optB88-vdW//rev-vdW-DF2 run on the reaction CH3CH2I* → C2H5* + I* on Ru(0001) precovered with 5.9 Cl per nm², 1.02 nm² cell (remark: the same calculation in rev-vdW-DF2 missed its lab check on clean surfaces' barriers) finished: energy barrier for the surface reaction from the adsorbed initial state = 1.00 eV, reverse reaction barrier with respect to separately adsorbed products = 1.92 eV, change in apparent activation energy relative to the clean surface, both measured from the gas phase = 1.05 eV
RPBE//rev-vdW-DF2 run on reaction Rh(CH2CHCHCH2)(Cp)* → Rh(CH2CHCHCH)(Cp)* + H* on Rh(111) precovered with 10.2 O per nm², A = 1.57 nm² (remark: an adsorbate's ring lies on the surface, and has nearly left its metal; the reactant is unbound in this method, so this means little) finished: energy barrier for the surface reaction from the adsorbed initial state = 0.23 eV
rev-vdW-DF2 run on the reaction Ir(CH2CH)(C2H4)(acac)* → Ir(CH2CH)(acac)* + C2H4* on Ir(100), acac: acetylacetonate (remark: this method missed its lab check; DFT didn't follow the whole path) finished: energy barrier for the surface reaction from the adsorbed initial state = 0.57 eV